Computed values

[r2SCAN+rVV10//rev-vdW-DF2] surface reaction cyclo[CCCH(O)CHCHCH](a) → CHCHCHCCCHO(a) on the Mo(110) facet (remark: not checked against measurements): reaction energy (each species adsorbed separately) = -0.77 eV
[r²SCAN] C54 TiSi₂ with Ag substituted on Si sites at the (011) twin boundary, most stable site, one solute atom per 1.13 nm², with a the shortest axis and c the longest: shortest Ag-Si distance from the solute = 2.38 Å, shortest Ag-Ti distance from the solute = 2.62 Å, Bader charge of the Ag solute = -0.66 e, Voronoi volume of the Ag solute = 15.2 Å³
[PBE0-D3(BJ)//ωB97X-D3(BJ)] gaseous Al(iPr)2, name: diisopropylaluminium (remark: not checked against measurements): vertical ionization energy = 6.68 eV, vertical electron affinity = 0.62 eV, adiabatic electron affinity = 0.95 eV, anion vertical detachment energy = 1.18 eV
[ωB97X-D3(BJ)] gaseous Hf(NEtMe)2⁺, doublet, rearranged, cation of: bis(ethylmethylamido)hafnium: shortest Hf-N distance = 1.971 Å
[r2SCAN+rVV10] In-substituted wurtzite GaN (4.17% cation-site substitution), 0 GPa, Ga₄₆In₂N₄₈ quasirandom supercell, single configuration: mean Bader charge of Ga = 1.67 e, mean Bader charge of In = 1.58 e, mean Bader charge of N = -1.66 e
[GGA-PBEsol] wurtzite GaN with Mg on 6.25% of the cation sites and W on 2.08% of the cation sites, stress-free, one quasi-random Ga44Mg3WN48 cell, single domain (remark: not checked against measurements): elastic constant C11 = 322 GPa, elastic constant C12 = 125 GPa, elastic constant C13 = 93 GPa, elastic constant C33 = 343 GPa, elastic constant C44 = 85 GPa
[ωB97M-V/SMD//B3LYP-D4] reaction of HF with Si(NH₂)₃–N(CH₃)₂ (model compound for SiCN) that cleaves the Si–N linkage in aqueous solution, extra explicit waters: 3, etchant: 1 M, mechanism: associative (remark: this method missed its lab check): electronic energy of the reactant complex relative to the separated reactants = -88.8 kJ/mol, electronic energy of the first transition state relative to the separated reactants (Si-F forms) = -73.7 kJ/mol, electronic energy of the intermediate relative to the separated reactants (adduct) = -129.9 kJ/mol, electronic energy of the second transition state relative to the separated reactants (Si-N breaks) = -103.3 kJ/mol, electronic energy of the product complex relative to the separated reactants = -174.2 kJ/mol
[optB88-vdW//r2SCAN+rVV10] bare Cu(111), trichloro(propyl)silane adsorbed, 0.88 nm² cell (remark: not checked against measurements): molecular adsorption energy (negative if bound) = -0.75 eV
[rev-vdW-DF2] CH3CH(CH3)CH3 adsorbed on Al/Ni-terminated NiAl(110) (remark: this method missed its lab check on binding energies): harmonic free energy of adsorption at 10 Pa (200 °C) = 0.72 eV, harmonic free energy of adsorption at 10 Pa (300 °C) = 0.94 eV, harmonic free energy of adsorption at 10 Pa (400 °C) = 1.15 eV
[HSE] substitutional P on the In site in freestanding InSe monolayer (remark: not checked against measurements): formation energy when neutral (from black P and solid In) = 2.42 eV
[r²SCAN] interstitial O in non-crystalline In-Zn oxide of metal ratio In:Zn = 1:2, at a site where it rests at charge 0 as a peroxide ion, with O bonded to Zn at 2.00 Å, Zn at 2.07 Å, In at 2.24 Å, and O bonded to In at 2.19 Å, In at 2.51 Å (remark: a learned potential made the glass; not checked against measurements, and a related check on crystals missed; the RPA puts such levels lower in energy; one site in one model): transition level below conduction band (0/-2) = 0.57 eV
[PBEsol on r2SCAN geometries] Rh-for-Ta substitution in amorphous Ru₃₇Ta₃₇N₂₆, site-averaged (remark: not checked against measurements; a learned potential made the glass; only 2 sites gave a value; sites were chosen for an easy hop of the host's atom): binding energy to a neighbouring Ta vacancy (positive if they attract) = -0.29 eV, barrier to hop into a neighbouring Ta vacancy = 0.96 eV, activation energy of the vacancy hop relative to Ta's own (barrier difference less binding) = -0.31 eV
[r²SCAN] α-quartz SiO₂ in P3₂21, no. 154, bromine substitutional on oxygen (Br_O): unpaired electrons (charge +1) = 0.0, unpaired electrons (charge 0) = 1, unpaired electrons (charge -1) = 0.0, local moment on the Br atom (charge 0, in its PAW sphere) = 0.00 μB
[ωB97M(2) with measured sublimation enthalpies and rev-vdW-DF2's formation energy of the solid] the reaction Rh(C2H4)2Cp(g) + 3/2 Al(CH3)2Cl(g) → RhAl(s) + 1/2 AlCl3(g) + CpH(g) + 2 C2H4(g) + 3/2 C2H2(g) + 5/2 H2(g) (remark: the same calculation in ωB97M-V missed its lab check): reaction enthalpy at 298 K = 2.99 eV
[HSE06//r2SCAN+rVV10] surface-hydroxylated hexagonal La₂O₃(0001) with a rearranged, OH-bearing structure, after replacement of 2.5 × 10¹⁴ OH/cm² with F, 1.20 nm² slab cell: shift of the vacuum level from the unmodified surface (against the potential deep in the slab) = -0.09 eV
[B3LYP-D4/C-PCM] Si(OH)F₂-OSiH₃ cluster model of SiO₂ at the second transition state of HF-mediated Si–O bond hydrolysis in water, 3 further explicit waters, etchant at 1 mol/L, associative path; at this point: 3 H transfers: Si-O distance (bond to the leaving group) = 1.649 Å, magnitude of the imaginary frequency = 492 cm-1